Q: What does r2SCAN + spin-orbit coupling give for trigonal CrNbO6Sc [P-31c, trigonal]?
A: The orbital contribution to the Cr magnetic moment with spins oriented along the c axis is -0.019 Bohr magnetons and the m_orb(Cr) for M ∥ [1 −1 0] is -0.037 Bohr magnetons.

Task: estimate the r2SCAN+rVV10 with HSE06 band edges result for an oxygen atom occupying a nitrogen lattice site in hexagonal Ba3N2Sb2Sr3 [P63/mmc, hexagonal] (at the defect's most favorable μ limit) (remark: further charges may be stable).
Answer: formation energy (EF = Eg/2) -0.23 eV

Q: What does r²SCAN give for tetragonal Ga5NpPt [P4/mmm, tetragonal]?
A: The Pt-site Vzz is -3.80 ×10²¹ V/m² and the quadrupole asymmetry parameter for platinum is 0.58.

Q: What does r2SCAN+rVV10 with HSE06 band edges give for P-421m BaS3(001) on Fm-3m PbSe(100) (remark: this method missed its lab check)?
A: The CBO (BaS3 relative to PbSe) is 0.45 eV.

Task: estimate the r2SCAN + spin-orbit coupling result for orthorhombic CFe2GeLa [Cmcm, orthorhombic].
Answer: Fe orbital magnetic moment (spin quantization axis along a) 0.040 Bohr magnetons

Q: What does HSE06 give for a random alloy of Zr0.875Cr0.125O2 [P21/c, monoclinic]?
A: The calculated band gap is 2.85 eV.

Q: What does r2SCAN + spin-orbit coupling give for electrons in trigonal ordered Hg0.8Cd0.2S [P3m1, trigonal] (remark: The undoped crystal's own electrons and holes change the coefficient by 10 μV/K or more up to 10¹⁸ per cm³ at 600 K and up to 10¹⁹ at 900 K, and the second set's often at heavier doping and lower temperature too. Those values hang on the gap, and on giving electrons and holes the same relaxation time. r2SCAN usually makes a gap too narrow)?
A: The maximum power factor per unit relaxation time (PF/τ) at 300 K is 0.58 ×10¹⁰ W/(m K² s), the maximum power factor per unit relaxation time (PF/τ) at 600 K is 1.6 ×10¹⁰ W/(m K² s) and the maximum power factor per unit relaxation time (PF/τ) at 900 K is 3.0 ×10¹⁰ W/(m K² s).

Q: What does r2SCAN+rVV10 with HSE06 band edges give for a GeSb2Te4 (0001)/Lu2Si2O7 (010) heterostructure (remark: this method missed its lab check)?
A: The CBO (GeSb2Te4 relative to Lu2Si2O7) is -4.30 eV.

Q: What does r2SCAN + spin-orbit coupling give for electrons in trigonal Bi4GeSTe6 [P-3m1, trigonal] (remark: The undoped crystal's own electrons and holes change the coefficient by 10 μV/K or more up to 10¹⁹ per cm³ at 300 K, up to 10¹⁹ at 600 K and up to 10²⁰ at 900 K, and the second set's often at heavier doping and lower temperature too. Those values hang on the gap, and on giving electrons and holes the same relaxation time. r2SCAN can close a real gap. HSE06 gives these bands a gap of 0.06 eV)?
A: The maximum PF/τ at 600 K with a Seebeck coefficient of at least 100 μV/K in magnitude is 4.8 ×10¹⁰ W/(m K² s) and the maximum PF/τ at 900 K with a Seebeck coefficient of at least 100 μV/K in magnitude is 13 ×10¹⁰ W/(m K² s).

Task: estimate the r2SCAN + spin-orbit coupling result for monoclinic CrGeSe3 [P21/m, monoclinic].
Answer: local orbital moment on Cr with [1 0 −0.36] as the spin quantisation axis 0.002 Bohr magnetons and μ_orb of Cr (spins ∥ b) -0.009 Bohr magnetons

Task: estimate the r2SCAN + spin-orbit coupling result for monoclinic FeMo2Ti8 [C2/m, monoclinic].
Answer: local orbital moment on Mo with [−0.01 0 1] as the spin quantisation axis 0.002 Bohr magnetons, local orbital moment on Fe with [−0.01 0 1] as the spin quantisation axis 0.025 Bohr magnetons, m_orb(Mo) for M ∥ [403] 0.002 Bohr magnetons and m_orb(Fe) for M ∥ [403] 0.030 Bohr magnetons

Task: estimate the r2SCAN + spin-orbit coupling result for monoclinic Co4PdPt3 [C2/m, monoclinic].
Answer: local orbital moment on Pd with [0.43 0 1] as the spin quantisation axis 0.009 Bohr magnetons and μ_orb of Pd (spins ∥ b) -0.001 Bohr magnetons

Q: What does r2SCAN+rVV10 with HSE06 band edges give for BiOBr on BiTeCl (remark: this method failed a lab check: barrier for holes)?
A: The VBO (BiTeCl relative to BiOBr) is 0.716 eV.

Task: estimate the r²SCAN result for orthorhombic AuMnPd4 [Cmmm, orthorhombic].
Answer: Mn-site Vzz 0.42 ×10²¹ V/m², Au-site Vzz -9.71 ×10²¹ V/m² and quadrupole asymmetry parameter for gold 0.25

Task: estimate the r2SCAN+rVV10 shifted to the HSE06 gap result for triclinic C24H26N4S2 [P-1, triclinic].
Answer: V-number 3.7

Task: estimate the r2SCAN + spin-orbit coupling result for tetragonal Cr2Ni9Ti [P4/mmm, tetragonal].
Answer: orbital contribution to the Cr magnetic moment with spins oriented along the c axis 0.007 Bohr magnetons, m_orb(Ti) for M ∥ [110] -0.005 Bohr magnetons and m_orb(Cr) for M ∥ [110] 0.004 Bohr magnetons